{"formula": "Ag₂In₂GeO₆", "sg": "C2/m", "case": "neutral vacant O site (Va_O) (4-fold site), relative to the pure elements, supercell of 33 atoms", "xc": "HSE06", "remark": "doubtful: it includes the strain energy of another functional's geometry", "defect formation energy [eV]": 3.41}
{"formula": "Nb4AuSiC2", "sg": "P-6m2", "case": "(11-20) surface, 7.9 Å film", "xc": "r2SCAN", "density of states within about 0.2 eV of the Fermi level [states/eV per atom]": 0.562}